First-principles data

A neutral As atom on Si's site in 4H-SiC(000-1):H surface (0.98 nm² surface cell) was studied in r2SCAN+rVV10 (remark: this method missed its lab check; a state is metallic, and so sensitive to the k-mesh), where its segregation energy from the sixth atomic layer to the fourth atomic layer (negative if favourable) equals 0.06 eV.